crystal & symmetry & system & functional & remark & result \\
\hline
monoclinic W3Ti & No. 10 & - & r²SCAN+D3(BJ)-ATM & - & density of electronic states g(E) within roughly 0.2 eV on either side of the Fermi level 0.848 states/eV per atom; average electron speed at the Fermi level 4.182 10⁵ m/s; intraband plasma frequency ωp (isotropic average) 6.317 eV; orientationally averaged ρλ figure of merit 7.343 10⁻¹⁶ Ω m² \\
rhombohedral Y2MgSiO6 & No. 148 & - & r²SCAN & doubtful & hole effective mass mh* harmonically averaged over directions 1.970 m_0 \\
monoclinic BiScNa2S4 & No. 10 & - & r²SCAN & - & wavenumber of the lowest-lying optical phonon at the Brillouin zone centre (negative if imaginary) 75.20 1/cm; average ε∞ 6.433; static refractive index n(0) averaged over directions 2.536 \\
Ta4AlC2As & P-6m2 & - & SOGGA & - & atomic volume 14.0 Å³ per atom \\
orthorhombic Mo2AsP & No. 44 & on the lattice of Ta2AsP & LAK & - & calculated E_gap 0.00 eV \\
tetragonal MnSrGe & No. 129 & -2% uniaxial strain along [001] & PBEsol+DMFT & - & calculated E_gap 0.00 eV \\
Nb2SiP & P4mm & - & PBEsol & - & electron-phonon resistivity at 300 K 27.4 μΩ-cm \\
reidite (zirconium orthosilicate) & - & at 10 GPa & r²SCAN & - & relative volume variation -3.686 % \\
monoclinic SnSi7 & No. 8 & - & evGW0@r²SCAN & - & calculated E_gap 0.86 eV \\
rhombohedral Al3In2As5 & No. 166 & - & PBEsol & - & E_form -0.16 eV atom⁻¹ \\
tetragonal GaZnMg2Ba & No. 107 & - & PBEsol & - & E_form -0.24 eV atom⁻¹ \\
hexagonal Y4C2SbAs & No. 187 & - & PET-OMat-S (machine-learned potential) & - & K0 85 GPa \\